Simulation summary

Re transport along the coincidence interface of Ru(0001) with TiN(111), Ti-terminated, surface cell ratio 16:13, misorientation 13.9°, ε1 = 0.3% and ε2 = 0.3% in TiN by DFT (PBEsol) (remark: the same calculation in r2SCAN missed its lab check; an idealized interface) → energy of Re in the substitutional position above its ground-state configuration there 0.00 eV, energy of substitutional Re paired with an Ru-site vacancy, relative to the lowest-energy Re state there 1.84 eV